First-principles data

gas-phase dissociative electron attachment e⁻ + CH2=CHCN → C2H3⁻ + CN, parent molecule: acrylonitrile by CCSD(T)//ωB97X-D3(BJ) (remark: not checked against measurements) => thermochemical threshold energy at 0 K 4.94 eV
aqueous cleavage of the Si-O bond of SiF3-OSO2OH (a cluster model of SiO2 in sulfuric acid) by water, associative pathway in pure water, 3 extra explicit H2O by ωB97M-V/C-PCM//B3LYP-D4 (remark: this method missed its lab check; the change with temperature is unreliable) => log10 of the Eyring rate per bond in s⁻¹ (80 °C, in pure water) 8.8, log10 of the Eyring rate per bond in s⁻¹ (160 °C, in pure water) 9.2
α-cristobalite SiO2(101) with 4.9 single Si-OH groups per nm², reaction O-H* + Hf(NEt2)4 → O-Hf(NEt2)3* + HNEt2 (first ligand exchange), periodic surface cell, 1.63 nm² by r2SCAN+rVV10 (remark: this method missed its lab check on barriers; no saddle was found; the barrier from the intact adsorbed state is unknown) => activation barrier (from the start of the path) 0.00 eV
3C-gallium phosphide, P monovacancy (V_P), charge -2, spin 1/2, about C2 symmetry, nucleus: Ga with 3 P at 2.41 to 2.57 Å and 1 Ga at 2.84 Å, with the most spin, mean of 2 alike by r2SCAN on HSE06 geometries (remark: this charge is never the stable one) => net spin on the atom (in its Voronoi cell) 0.154 electrons
a-InGaZnO4 (cooling rate 270 K/ps), In atom (bonded to 5 O; to 4 O without the defect; 2.85 Å from the defect) at interstitial H (charge -1; as a hydroxyl; nearest metals Ga at 2.4 Å, In at 2.5 Å, Zn at 2.5 Å, In at 2.8 Å and In at 2.8 Å) by r²SCAN (remark: such values missed their lab check, which had only other elements; a learned potential made the glass; metals trap two of the electrons, and in HSE06 such forms are almost never as stable as charge +1; includes a lasting rearrangement of the glass) => quadrupole coupling C_Q of ¹¹⁵In -97 MHz, field-gradient asymmetry η 0.70
amorphous In-Ga-Zn oxide (In:Ga:Zn = 2:1:1), Ga atom (neighbours O at 1.84, 1.85, 1.86, 2.08 and 2.11 Å; nearest metal Zn at 2.87 Å; 2.54 Å from the defect) at interstitial H (charge +1; as a hydroxyl; nearest metals Zn at 2.5 Å, Ga at 2.5 Å, In at 2.6 Å, Ga at 2.7 Å and In at 2.8 Å) by r2SCAN ΔSCF (remark: not checked against measurements; a learned potential made the glass; without the cell's charged background, about 0.2 eV higher per unit of positive charge) => core-level Ga 2p binding-energy shift (relative to its element's mean in the defect-free film) 0.13 eV
ruthenium monovacancy on the mixed aluminum–ruthenium termination of Os2Al3-type Ru2Al3(110), bulk-terminated surface by r²SCAN (remark: not checked against measurements; uses lower magnetic states in which it wasn't relaxed; this ideal face wouldn't be stable in equilibrium) => Vineyard attempt frequency (along [-110]) 14 THz, magnitude of the saddle's imaginary frequency (along [-110]) 2.4 THz
RhAl [Pm-3m], (111) surface, outer planes as cut: Rh/Al/Rh/Al at depths of 0.0/0.9/1.7/2.6 Å by rev-vdW-DF2 (remark: not checked against measurements) => work function 4.91 eV
gaseous NiCl2(SMe2), name: dichloro(dimethyl sulfide)nickel by ωB97M-V//ωB97X-D3(BJ) (remark: a ground state's spin is unsure; spin-contaminated) => change in the cation's energy on relaxing from the neutral's geometry -0.27 eV
tetragonal tantalum phosphide [I41md], unsupported (001) film with a thickness of 1.14 nm, made, 8 atomic planes, different top and bottom terminations (top: Ta), 300 K, current flow in the better-conducting in-plane ⟨100⟩ direction by r²SCAN (remark: not checked against measurements; magnetic here, unlike the bulk, perhaps spuriously; functionals differ widely on its moments) => ballistic conductance per width 4.87 G₀/nm, ballistic conductance per cross-sectional area 0.331 ×10¹⁵ S/m², ratio to the bulk's ballistic conductance per area 6.48, ratio to the bulk's conductivity (at the same constant relaxation time) 4.31, share of the ballistic conductance in the majority spin channel 53 %
bare Cu(111), reaction Ru(EtCp)2 → C14H17Ru* + H* (by C-H scission; Ru(EtCp)2 = bis(ethylcyclopentadienyl)ruthenium) at a full inhibitor layer of aniline (bound by aniline → C6H6N* + ½ H2; 5.4 per nm²), less one molecule per cell,, 1.48 nm² cell, gas at 10 Pa by transition-state theory on r2SCAN+rVV10 (remark: not checked against measurements; with estimated vibrations) => Arrhenius activation energy of the reaction from the adsorbed state (250 °C) 2.02 eV, log10 of the prefactor of the reaction from the adsorbed state in s⁻¹ (250 °C) 13.9, log10 of the rate constant of the reaction from the adsorbed state in s⁻¹ (250 °C) -5.6, log10 of the reverse rate constant in s⁻¹ (250 °C) 9.3, log10 of the reaction probability per collision (250 °C) -18.4
cubic tungsten [Im-3m], W-site Sb impurity at the screw dislocation (b = 1/2⟨111⟩), dislocation with b = 1/2⟨111⟩ lying along ⟨111⟩, defect–image distance 8.2 Å along the line by PBEsol => distance from Sb to its nearest atom (at the core) 2.71 Å, Löwdin charge of Sb (at the core) 0.09 e, distance of its best site from the core's centre 1.5 Å, excess Voronoi volume of its best site in the clean core 3.4 %
chromium–yttrium neutral-atom pair in isolation, lowest state found, referenced to the free atoms by scalar-relativistic MP2 (remark: not checked against measurements) => interaction energy (0.8 Å apart) 303.1 eV, interaction energy (0.9 Å apart) 178.3 eV, interaction energy (1 Å apart) 108.0 eV, interaction energy (1.1 Å apart) 65.00 eV, interaction energy (1.2 Å apart) 38.36 eV, interaction energy (1.4 Å apart) 11.44 eV
low-k organosilicate glass (SiCOH) with a 2:3 CH3:Si ratio (Si27C18O45H54 supercell), one NO molecule, at rest in the deepest energy well of a single cell, centered 2.71 Å from the closest atom of the undisturbed matrix, with a closest contact of 2.61 Å between O and H by r2SCAN+rVV10 (remark: the glass is a bond-switching model; the search can miss sites where the gas takes an electron or reacts) => Bader charge of the molecule -0.02 e, share of the free molecule's spin that stays on it 0.99, bond length in the molecule 1.166 Å, largest displacement of an atom of the glass 0.59 Å, strain energy of the glass 0.01 eV
MoI3* on Si-terminated Mo3Si(110) by RPBE//rev-vdW-DF2 (remark: the same calculation in rev-vdW-DF2 missed its lab check on binding energies) => harmonic free energy of adsorption at 10 Pa (200 °C) -1.82 eV, harmonic free energy of adsorption at 10 Pa (300 °C) -1.52 eV, harmonic free energy of adsorption at 10 Pa (400 °C) -1.22 eV
oxygen vacancy (V_O) close to the interface between amorphous Al2O3 and amorphous InGaZn4O7, 0.4 Å into the amorphous Al2O3 from interface 2, total charge +1, reaction: H in the O vacancy → the vacancy + H on a nearby anion by r²SCAN (remark: one path at one site in one model; only H's modes are counted; not checked against measurements) => zero-point correction to the forward barrier (with hydrogen) -0.068 eV, zero-point correction to the forward barrier (with deuterium) -0.048 eV, zero-point correction to the reverse barrier (with hydrogen) -0.167 eV, zero-point correction to the reverse barrier (with deuterium) -0.118 eV, zero-point correction to the reaction energy (with hydrogen) 0.099 eV, zero-point correction to the reaction energy (with deuterium) 0.070 eV
gas-phase dissociative electron attachment e⁻ + MoO2Cl(NEtMe) → MoOCl(NEtMe) + O⁻ by r2SCAN-D4//ωB97X-D3(BJ) (remark: not checked against measurements; a ground state's spin is unsure) => thermochemical threshold energy at 0 K 5.31 eV
gas-phase reaction Al(EtCp)(CH3)2 → Al(cyclo[C(CH2)CHCHCHCH])(CH3)2 + CH3 by a collision-limit estimate on r2SCAN-D4//PBE0-D3(BJ) with Lindemann falloff (remark: not checked against measurements) => log10 of an upper bound on the rate constant in s⁻¹ (300 °C, in 100 Pa of N2) -6.2
monoclinic ZrO2 [P21/c], Ba on Zr's site by HSE06 (remark: a charge may not be stable) => zero phonon line (electron capture at charge -1) 3.79 eV, relaxation energy (electron capture at charge -1) 1.54 eV, mean phonon energy (electron capture at charge -1) 73 meV, lower bound on the Huang Rhys factor (electron capture at charge -1) 21.1, classical barrier to nonradiative capture (electron capture at charge -1) 0.83 eV, emission peak if radiative (electron capture at charge -1) 2.26 eV
the aqueous cleavage of the Si-O bond of SiF3-OSiH3 (a cluster model of SiO2) by HF2⁻ with NH4⁺, 3 further explicit waters, etchant at 1 mol/L, its parts already together, associative path by ωB97M-V/C-PCM//B3LYP-D4 (remark: this method missed its lab check) => Gibbs energy barrier at 25 °C (largest rise from the reactants or any minimum reached first) 29.3 kJ/mol, log10 of the Eyring rate per bond in s⁻¹ (25 °C, 1 mol/L of preassociated etchant) 7.7
beta-gallium oxide [C2/m], N interstitial defect (N_i), charge 0, at a 3-fold site of O, C1 symmetry, local vibrational mode: the only one, mainly a stretch of O-N by RPBE at r2SCAN's lattice (remark: its lab check passed, but had no case like this) => harmonic wavenumber 1231 cm-1
monolayer WSe2 with an adsorbed Ru_2 cluster, lowest-energy structure found, unreacted with the surface by HSE06+D3(BJ)//r2SCAN+rVV10 (remark: the same calculation in r2SCAN+rVV10 missed its lab check; rests on an intact structure that is metastable against reacting with the surface; the flat form isn't level) => binding energy per atom against isolated adatoms (positive if bound) 0.21 eV, energy to detach one atom as an isolated adatom 0.43 eV, binding energy per atom against free atoms (positive if bound) 2.37 eV
gaseous CHFBr, name: bromofluoromethyl radical by ωB97M-V//ωB97X-D3(BJ) => adiabatic ionization energy 8.24 eV
reaction Ti(CH3NCH2)(N(CH3)2)3* → Ti(N(CH3)2)3* + CH3NCH2* on Si-terminated C54-TiSi2(111) by r2SCAN+rVV10//rev-vdW-DF2 (remark: this method puts whole depositions too far uphill) => reaction energy (each species adsorbed separately) -0.65 eV